Simulation summary

Sc5CoAu4 [P4/mmm, no. 123]; DFT (r2SCAN); states at the Fermi level per eV per atom of its element (Sc 3d) 0.68; states at the Fermi level per eV per atom of its element (Co 3d) 0.25; states at the Fermi level per eV per atom of its element (Au 5d) 0.095
PdAgAu [I4mm, no. 107]; DFT (r2SCAN); states at the Fermi level per eV per atom of its element (Pd 4d) 0.49; states at the Fermi level per eV per atom of its element (Ag 4d) 0.054; states at the Fermi level per eV per atom of its element (Au 5d) 0.098
YSc3Au2 [Pmc2_1, no. 26]; DFT (r2SCAN); states at the Fermi level per eV per atom of its element (Y 4d) 0.84; states at the Fermi level per eV per atom of its element (Sc 3d) 0.68; states at the Fermi level per eV per atom of its element (Au 5d) 0.052
Ta2Ru5Si [Pbam, no. 55]; DFT (r2SCAN); states at the Fermi level per eV per atom of its element (Ta 5d) 0.21; states at the Fermi level per eV per atom of its element (Ru 4d) 0.63; states at the Fermi level per eV per atom of its element (Si 3p) 0.13